HSE06 + spin-orbit coupling run on As2TeSe2 [R3m] finished: Seebeck coefficient Sa of the undoped material at 600 K = -237 μV K⁻¹, Seebeck coefficient Sa of the undoped material at 900 K = -171 μV K⁻¹, intrinsic Scc(600 K) = 317 μV K⁻¹, intrinsic Scc(900 K) = 175 μV K⁻¹